{"compound": "(Al, V)-codoped t-HfO₂ (P42/nmc) with dopants on 3.12% and 3.12% of cation sites, respectively", "system": "stress-free, one quasi-random Hf30AlVO64 cell", "method": "r²SCAN", "remark": "the same calculation in r2SCAN+rVV10 missed its lab check; the tetragonal cell is distorted, and is tetragonal only on average", "energy referenced to the polar Pca21 structure [meV per formula unit]": 27.4}
{"compound": "CuAl2", "space_group": "I4/mcm", "system": "free-standing 1.72 nm diameter [001] nanowire, 78 atoms per repeat, as Al52Cu26, 300 K, current along the wire", "method": "RPBE on rescaled r²SCAN geometries", "remark": "not checked against measurements", "conductivity relative to bulk at the same constant relaxation time": 0.158}
{"compound": "cubic boron nitride", "system": "vacant nitrogen site complexed with the hydrogen interstitial (Va_{N}–Hᵢ), charge +1, spin 1/2, about C3v symmetry, nucleus: B with 4 N at 1.55 to 1.56 Å, 3.51 Å from the atom with the most spin, mean of 3 alike", "method": "PBEsol on HSE06 geometries", "a_iso(¹¹B) [MHz]": 6.87, "¹¹B anisotropic hyperfine constant b (A∥ = a + 2b) [MHz]": 1.08, "¹¹B quadrupolar coupling constant CQ [MHz]": -0.08, "Voronoi spin population of the atom [electrons]": 0.008}
{"compound": "H interstitial in low-density amorphous InGaZnO₄ (5.24 g/cm³)", "system": "168-atom sample no. 6, Fermi level at the conduction band minimum, against ½H2", "method": "HSE06", "remark": "a learned potential made the glass; not checked against measurements; includes a lasting rearrangement of the glass", "formation energy of the charge -1 defect at its most stable site as an OH group with two electrons trapped alongside [eV]": -0.27}
{"compound": "3C-silicon carbide", "system": "carbon-site oxygen complexed with a vacant silicon site (O_{C}–Va_{Si}), in its lowest form at each charge", "method": "HSE06", "remark": "not checked against measurements", "minimum eigenvalue of the elastic dipole tensor P(q = -1), electron chemical potential at the VBM (positive for a defect that expands the host) [eV]": -6.0, "P2 (principal elastic dipole components ordered P1 ≤ P2 ≤ P3, positive = expansive), q = -1, EF = E_VBM [eV]": 0.6, "maximum eigenvalue of the elastic dipole tensor Pij for q = -1 and EF = E_VBM (positive = expansive) [eV]": 3.2}
{"compound": "amorphous Ga-Zn oxide (Ga:Zn = 2:1)", "system": "O atom (neighbours Ga at 1.81 Å (which has 4 O), Zn at 1.93 Å (4 O), Ga at 1.93 Å (5 O); 3.43 Å from the defect) at an O vacancy (charge +2; the missing O was bonded to 2 Ga and 1 Zn; nearest metals Ga at 1.9 Å, Ga at 2.0 Å, Zn at 2.0 Å, Zn at 3.2 Å and Ga at 3.3 Å), 1 eV broadening, energy scale calibrated to ZnO's measured peak", "method": "r²SCAN with half a core hole", "remark": "not checked against measurements; a learned potential made the glass; includes a lasting rearrangement of the glass", "peak absorption cross section at the oxygen K edge (1st peak out of 3) [Mb]": 1.06, "absolute height of the 2nd of 3 peaks in the oxygen K-edge absorption spectrum [Mb]": 1.04, "O K-edge XANES peak cross-section (peak 3 of 3) [Mb]": 0.85}
{"compound": "β-Si3N4", "space_group": "P63/m", "system": "C on Si's site next to Hf on Si's site, net spin 1 μB at charge +1 and 0 μB at charge 0, in a metastable form at charge +1", "method": "HISS", "mass-weighted structural difference ΔQ = (Σ mi ΔR_i²)^½ between charge states +1 and 0 [amu^½ Å]": 2.52, "maximum atomic displacement between charge states +1 and 0 [Å]": 0.16}
{"compound": "(111) face of bare iridium", "system": "ordered monolayer of the sulfonic acid C4H10O3S (R-SO3H → RSO3* + ½ H2, R = butyl), 3.93 molecules per nm², 1 per cell", "method": "rev-vdW-DF2", "remark": "not checked against measurements", "surface work function prior to functionalisation [eV]": 5.78}
{"compound": "extra O atom at an interstitial site near the amorphous HfO₂/amorphous Al₂O₃ interface", "system": "4.9 Å into the amorphous Al2O3 from interface 1, bonded to 2 Al + 1 O at charge 0, bonded to 3 Al at charge -2", "method": "HISS", "remark": "one site in one model; the defect moves or rebonds away from this site; not converged with the cell's size; its depth differs with its charge; the same calculation in HSE06 missed its lab check", "(0/-2) charge transition level above the VBM of amorphous HfO₂ [eV]": 2.63}
{"compound": "wurtzite aluminum nitride", "space_group": "P6₃mc", "system": "aluminum-site arsenic (As_{Al}), net spin 1 μB at charge -1 and 0 μB at charge -2", "method": "r²SCAN", "remark": "one charge is never the lowest (negative U)", "mass-weighted structural difference ΔQ = (Σ mi ΔR_i²)^½ between charge states -1 and -2 [amu^½ Å]": 1.82, "maximum atomic displacement between charge states -1 and -2 [Å]": 0.22}
{"compound": "germanium-I", "system": "substitutional gallium complexed with the vacancy (Ga_{Ge}–Va_{Ge}), in its lowest form at each charge", "method": "DD-r²SCAN", "remark": "the spin is unsure", "Ω_rel for q = -1 with EF at the valence-band maximum [Å3]": -11.9, "relaxation volume ΔV_rel of the -1 charge state, Fermi energy at the conduction band edge [Å3]": -19.6, "dE_f/dε_∥ ((001) biaxial strain, tension positive, charge state -1, EF = E_VBM) [meV/%]": 71, "rate of change of the formation energy with uniaxial-stress tensile strain along [110], q = -1, Fermi energy at the valence band edge, lowest value over orientations [meV/%]": 23, "max ∂E_form/∂ε for [110] uniaxial stress, tension positive, maximum taken over orientations, charge state q = -1, εF = VBM [meV/%]": 47}
{"compound": "single Sb adatom on uncoated TiC(100)", "method": "r²SCAN+rVV10", "nearest-neighbour distance to C at the saddle point for the most facile hop [Å]": 2.16, "height above the topmost atom of the clean surface at the saddle point of the lowest-barrier hop [Å]": 2.02, "Bader charge at the transition state of the lowest-barrier hop [e]": 0.10, "absolute Hirshfeld spin moment of the adatom at the saddle point of the easiest hop [μB]": 0.00}
{"compound": "short-circuited Ag(001)/PbTiO₃(001)/Ag(001) capacitor with a tetragonal P4mm film", "system": "16 cation planes thick, ending in TiO2 below and PbO above, fcc Ag strained to fit the film, abrupt single-domain model, polarized toward the top interface, at the interface that the polarization points toward", "method": "r²SCAN+rVV10", "remark": "not checked against measurements; the electrode is strained by up to 5.0%", "d(outermost film cations–first electrode plane) [Å]": 2.68, "out-of-plane buckling of the electrode's atomic layer adjacent to the film [Å]": 0.27, "electrode Bader charge (half nearest the interface) [e/nm²]": -1.06, "⟨q_Bader⟩ of the film's outermost O atoms [e]": -1.18, "signed distance from the film's outermost cation plane to its outermost oxygen atom (outward positive) [Å]": -0.38}
{"compound": "the reaction Ni(cyclo[C(CHCH3)CHCHCHCH])(EtCp)* → Ni(EtCp)* + cyclo[C(CHCH3)CHCHCHCH]* on Al-terminated Ni2Al3(10-11)", "method": "optB88-vdW//rev-vdW-DF2", "remark": "this method puts whole depositions too far uphill", "ΔEr (each adsorbed species calculated separately) [eV]": -0.86}
{"compound": "zircon-type ZrSiO₄", "system": "oxygen-site nitrogen (N_{O}), charge +3, spin 1, about C1 symmetry", "method": "PBEsol on HSE06 geometries", "remark": "such values missed their lab check; this charge is never the stable one; a lower, rearranged state exists; not corrected for spin contamination", "electron spin dipole-dipole part of the fine-structure parameter D [MHz]": 36799, "magnitude of the zero-field splitting parameter E (spin-spin contribution only) [MHz]": 209}
{"compound": "pre-reaction complex of the gas-phase protolysis CoCl₂ + CH₃OH → Co(CH₃O)Cl + HCl", "system": "quartet", "method": "PW6B95-D3(BJ)//ωB97X-D3(BJ)", "remark": "not checked against measurements", "H(298 K) − ΣH(free reactants, 298 K) [kJ mol⁻¹]": -85.5}